We ran r2SCAN on a Be atom occupying a Ce lattice site in ceria (ceric oxide) in Fm-3m and found that its Q_Bader(Be), q = +4 is 1.76 e, its Q_Bader(Be), q = +3 is 1.76 e, its Q_Bader(Be), q = +2 is 1.76 e and its Q_Bader(Be), q = -2 is 1.75 e.